First-principles data

r²SCAN predicts that Fr2TeCl6 (Fm-3m) (+0.8% biaxial strain in the (110) plane) has a calculated direct gap Eg,dir of 3.118 eV.
SCAN gives half-Heusler YNiSb (+1.6% biaxial strain in the (001) plane, other dimensions held) a calculated direct gap Eg,dir of 1.225 eV.
MS2 predicts that ordered Mg0.2Zn0.8S0.8Te0.2 (No. 119) (on the lattice of MgCd4S4Te) has a calculated direct gap Eg,dir of 1.086 eV.
r²SCAN predicts that Al2Ti2O7 (No. 15) (at 3 GPa) has a calculated direct gap Eg,dir of 4.089 eV.